Simulation summary

β-cobalt(II) pyroarsenate was studied in optB88-vdW+U, where its electron effective mass equals 0.35 m_0. NaIn₂I₃ (space group #71) was studied in LDA, where its electron effective mass equals 0.32 m_0. Within BEEF-vdW, SrPbC₄N₄S₄ (space group #5) (remark: doubtful) is found to have an electron effective mass of 0.98 m_0. Within HSE06, KInO₂ (space group #194) is found to have an electron effective mass of 0.32 m_0. Within HSE12s, LiCrSe₂ (space group #160) is found to have an electron effective mass of 0.57 m_0. Within rVV10, Mg₂Ga₂S₂Se₃ (space group #164) (remark: doubtful: the gap is so narrow that the bands may be inverted) is found to have an electron effective mass of 0.11 m_0. Li₂CS₃ (space group #11) was studied in vdW-DF2 (remark: doubtful), where its electron effective mass equals 1.30 m_0. InAl3AsPSb2 (space group Cm) was studied in LDA, where its electron effective mass equals 0.20 m_0. Within PBEsol+D3(BJ), ordered MgS₀.₄Te₀.₆ (space group #119) is found to have an electron effective mass of 0.20 m_0. Within r2SCAN+rVV10, Ag₂PbGeCl₆ (space group #146) is found to have an electron effective mass of 0.91 m_0. Within PBEsol, LuBrI₂ (space group #11) is found to have an electron effective mass of 0.76 m_0. Within PBEsol, palladium diarsenide (PdAs₂) (space group #15) is found to have an electron effective mass of 0.21 m_0. Within N12, SbSO₃F (space group #11) is found to have an electron effective mass of 0.93 m_0. Within LDA, NaHgPS₄ (space group #82) is found to have an electron effective mass of 0.39 m_0. K₂CaCdP₂ (space group #115) was studied in r2SCAN+rVV10, where its electron effective mass equals 0.17 m_0. Within rVV10, ScGeTe₃ (space group #162) (remark: doubtful: the gap is so narrow that the bands may be inverted) is found to have an electron effective mass of 0.39 m_0. Within r2SCAN+SOC, ordered Ta₀.₅Nb₀.₅N (space group #25) is found to have an electron effective mass of 0.47 m_0. ordered Rb₀.₅Na₀.₅Br (space group #129) was studied in r2SCAN, where its electron effective mass equals 0.39 m_0. boron subphosphide (B₆P) (space group #166) (at 10 GPa) was studied in LDA, where its electron effective mass equals 0.37 m_0. CsRbMg₂Bi₂ (space group #99) was studied in optB88-vdW, where its electron effective mass equals 0.06 m_0. MgSiPAs (space group #24) was studied in PBEsol, where its electron effective mass equals 0.34 m_0. K₂ScSbTe₄ (space group #10) was studied in PBEsol, where its electron effective mass equals 0.20 m_0. Within r2SCAN, ordered InP₀.₂As₀.₈ (space group #44) (remark: doubtful: the gap is so narrow that the bands may be inverted) is found to have an electron effective mass of 0.02 m_0. K₂BaMoWO₈ (space group #160) was studied in r2SCAN (remark: doubtful), where its electron effective mass equals 5.13 m_0.